With SevenNet-0 (machine-learned potential), we obtain for CoAuSn6 (R-3) a heat of formation of -0.1 eV per atom.

Calculations on Zn4Be3Se3Te4 (R3m) with PET-MAD-S 1.6 (machine-learned potential) yield a heat of formation of -0.7 eV per atom.

With r²SCAN, we obtain for TiAu4 (I4/m) (+1.5% uniaxial strain along [100], other dimensions held) a calculated energy gap of 0.0 eV.

Calculations on C10H4Cl2N2S (P-1) with GW (G₀W₀@r²SCAN) yield a calculated lowest direct bandgap of 3.537 eV.

With PET-OMat-S (machine-learned potential), we obtain for MoCo6Ti5 (Cmmm) a G_VRH of 65.16 GPa, a Hill Young's modulus EH of 172.4 GPa, a Voigt-Reuss-Hill Poisson ratio ν_VRH of 0.323, a vL (polycrystal) of 5.896 km s⁻¹, a speed of sound (shear waves, polycrystal) of 3.017 km s⁻¹ and a Debye temperature ΘD from the average sound velocity of 424.5 K.

With HSE, we obtain for NpCuNO (P4/nmm) a DOS within ~0.2 eV of EF of 0.010 states/eV per atom and a maximum atom-resolved spin moment of 2.656 μ_B.

Calculations on GdOCl (P4/nmm) with GAM yield a magnetic moment of 2.3 μB per atom.

Calculations on SF6 (Im-3m) (at 6 gigapascals) with HSE06+D3 yield a calculated energy gap of 9.5 eV.